W3Si4 (I4/mmm); r2SCAN; formation energy of the most stable exchange antisite pair 4.44 eV
tetragonal HfBa2O4 (I4/mmm, No. 139); r2SCAN; bulk modulus K 120 GPa
monoclinic KMo2P3O12 (C2, No. 5), element: O; r2SCAN+U; energy to create one oxygen vacancy on a crystal facet 3.64 eV
ThAgZn (P63/mmc), (10-13) surface; r2SCAN; specific surface energy 1.19 J m⁻²
tetragonal Co2ScP2(114) slab (I4/mmm, No. 139); r2SCAN; specific surface energy 1.69 J m⁻²
Sc23TaSe24S24 (P1); r2SCAN (remark: the magnetic order is undecided); largest local moment 0.42 Bohr magnetons; magnetic polarization J 0.01 T; abs((N_↑ − N_↓)/(N_↑ + N_↓)) at EF 71 %; lowest energy among non-FM spin configurations, referenced to FM 0.0 meV per magnetic atom
hexagonal InTi4C3 (P6_3/mmc, No. 194); r2SCAN; formation energy -0.91 eV/atom
monoclinic V12CuAg11F72 (P2/m, No. 10); r2SCAN (remark: the magnetic order is undecided); net spin moment 0.00 μB/atom